{"formula": "IrAgSi2", "sg": "Pmn21", "case": "Co substituting for Ir, 25% Co", "xc": "GGA-PBEsol", "density of states within about 0.4 eV of the Fermi level [states/eV per atom]": 0.371}
{"formula": "orthorhombic zinc monoantimonide", "case": "(0 1 0) surface, film 11.5 angstroms in thickness", "xc": "GGA-PBE", "electron affinity [eV]": 3.96}
{"formula": "CrNbC₂ (chromium niobium carbide)", "sg": "P6̄m2", "case": "(112̄0) surface, film 5.8 angstroms in thickness", "xc": "r²SCAN", "remark": "doubtful", "surface energy [J/m²]": 2.76}
{"formula": "pyrite-type osmium diselenide", "case": "(0 0 1) surface, film 8.9 angstroms in thickness", "xc": "PET-OMAD-S (machine-learned potential)", "surface energy [J/m²]": 1.23}
{"formula": "Pd2SeS3", "sg": "Pc", "xc": "GGA-PBEsol", "volume [Å³ per atom]": 19.2}
{"formula": "hcp cobalt", "sg": "P6₃/mmc", "case": "(0001) surface, film 9.9 angstroms in thickness", "xc": "GGA-PBE", "net moment [μB per atom]": 1.65}
{"formula": "intermetallic TiW", "sg": "Cmmm", "case": "(1 0 0) surface, film 7.8 angstroms in thickness", "xc": "GGA-PBEsol", "work function [eV]": 3.86}
{"formula": "intermetallic PdCu₃", "sg": "P4/mmm", "case": "Au replacing Pd, -2% equibiaxial strain parallel to (001), Au doping level 25%", "xc": "GGA-PBEsol", "lattice constant a [Å]": 3.583, "lattice constant c [Å]": 3.790, "mean distance from the doped site to its 12 nearest neighbours [Å]": 2.599, "change in volume per atom [%]": 0.900}
{"formula": "beta-mercury sulfide", "sg": "F4̄3m", "case": "neutral Hg vacancy defect, 32-atom host supercell, Hg-rich regime", "xc": "r²SCAN+D3(BJ)", "remark": "doubtful: it includes the strain energy of another functional's geometry", "defect formation energy [eV]": 2.25}
{"formula": "orthorhombic O₄PV", "sg": "Cmcm", "xc": "GGA-PBE", "remark": "not the ground state", "net moment [μB per atom]": 0.33}
{"formula": "zirconia", "sg": "P4₂/nmc", "case": "(1 0 0) surface, film 5.4 angstroms in thickness", "xc": "DFT-LDA", "electron affinity [eV]": 2.47, "experiment": "ZrO2 (phase not stated): electron affinity 2.4 eV"}
{"formula": "TiTaNbC₃ (titanium tantalum niobium carbide)", "sg": "I4mm", "case": "(1 1 0) surface, film 4.4 angstroms in thickness", "xc": "r²SCAN+rVV10", "density of states within about 0.2 eV of the Fermi level [states/eV per atom]": 0.378}
{"formula": "Cd₄S₃Se₃Zn₂", "sg": "P3m1", "case": "neutral Se vacancy defect (next to 4 Cd), 36 atoms/cell", "xc": "GGA-PBEsol", "mean outward shift of the defect site's first shell of neighbours [Å]": -0.532, "largest shift of a host atom [Å]": 0.562}
{"formula": "γ-CuTi", "case": "(1 0 1) surface, film 16.6 angstroms in thickness", "xc": "GGA-PBEsol", "calculated band gap [eV]": 0.00}
{"formula": "TaW", "sg": "Cmme", "case": "(110) surface, 5.2 Å film", "xc": "GGA-PBEsol", "work function [eV]": 4.18}
{"formula": "Ta₂Se (tantalum selenide)", "sg": "P4/nmm", "case": "(1 0 0) surface, film 8.4 angstroms in thickness", "xc": "GGA-PBEsol", "surface energy [J/m²]": 2.13}
{"formula": "tetragonal tungsten disilicide", "case": "(0 0 1) surface, film 7.8 angstroms in thickness", "xc": "GGA-PBE", "density of states within about 0.2 eV of the Fermi level [states/eV per atom]": 0.572}
{"formula": "Ge₄Si", "sg": "C2/m", "case": "neutral H in an interstitial position, 30-atom host supercell, Si-rich regime", "xc": "r²SCAN", "remark": "doubtful: it includes the strain energy of another functional's geometry", "defect formation energy [eV]": 1.70}
{"formula": "CuPt-ordered InGaAs2", "sg": "R3m", "case": "(11-20) surface, 6.3 Å film", "xc": "GGA-PBE", "mean distance to the nearest neighbour [Å]": 2.533, "distance between the film's outermost nuclei [Å]": 4.871, "shortest distance between two atoms [Å]": 2.471}
{"formula": "Al₂SSe", "sg": "R3m", "case": "sheet, thickness 1 layer", "xc": "PET-OMat-S (machine-learned potential)", "remark": "doubtful: it includes the strain energy of another functional's geometry", "energy of formation [eV per atom]": -0.78}
{"formula": "ZrWC₂ (zirconium tungsten carbide)", "sg": "P6̄m2", "xc": "r²SCAN+SOC", "remark": "doubtful: it includes the strain energy of another functional's geometry", "energy of formation [eV per atom]": -0.47}
{"formula": "germanium nitride", "sg": "I4̄3d", "xc": "GGA-PBE", "lattice constant a [Å]": 6.873}
{"formula": "intermetallic FePtGa₂", "sg": "P4/mmm", "case": "(1 1 0) surface, film 8.4 angstroms in thickness", "xc": "GGA-PBEsol", "remark": "doubtful", "density of states within about 0.2 eV of the Fermi level [states/eV per atom]": 0.837}
{"formula": "CHfNNb", "sg": "R3m", "case": "neutral C vacancy defect, 28 atoms/cell", "xc": "GGA-PBE", "density of states within about 0.4 eV of the Fermi level [states/eV per atom]": 0.364}